compound  symmetry  case  functional  remark  result
ZrN  Fm-3m  in uniaxial strain normal to (110), lateral lattice held  DFT (r2SCAN)  -  strain energy at 1.2% tensile strain 2.4 meV atom⁻¹; strain energy at 3% tensile strain 14.5 meV atom⁻¹; strain energy at 6% tensile strain 54.9 meV atom⁻¹; strain energy at 9% tensile strain 115.9 meV atom⁻¹; strain energy at 12% tensile strain 193.2 meV atom⁻¹; strain energy at 15% tensile strain 282.9 meV atom⁻¹
m-ZrO₂  -  Cl(O)-Ta(Zr), charge 0, spin 1, on the O site with 3 Zr at a mean 2.09 Å, about C1 symmetry, nucleus: Zr with 7 O at 2.05 to 2.28 Å, 3.19 Å from the atom with the most spin  DD-PBE0 on HSE06 geometries  hardly checked against measurements for such a metal; the isotropic part is numerically unsure by about 3 MHz; the isotropic part lacks core polarization  ⁹¹Zr Fermi contact term A_iso 3.98 MHz